Formula & Case & Method & Remark & min. O-Zr bond distance [angstrom] & d$_{max}$(O–Zr) [angstrom] & Oxygen–hafnium bond distance to the adsorbate [angstrom] \\
\hline
hydroxyl-covered monoclinic ZrO$_{2}$($\bar{1}$11) with a bridging OH density of 4.5 × 10¹⁴ cm⁻² & surface O atom (bonded to 3 Zr, and to Hf of the adsorbate; 0.9 Å below the adsorbate-free surface's top heavy atom) beside intact adsorbed HfF4, θ = 0.75 nm⁻² & r²SCAN+rVV10 & a bond of the surface opens & 2.24 & 2.30 & 2.14 \\